DFT results

Compound	Space group	System	Method	Result
AgNa2Cl3	P-3m1	-	HSE06	calculated E_g (direct) 4.391 eV; harmonic average of the effective mass of holes over crystal directions 1.745 m₀; Voigt–Reuss–Hill shear modulus 11.13 GPa; Hill-averaged Young's modulus 29.70 GPa; elastic constant C11 45.90 GPa; elastic constant C12 21.95 GPa
6H-Ba4Ta2O9	P63/m	at 12 GPa	r2SCAN	calculated E_g (direct) 4.650 eV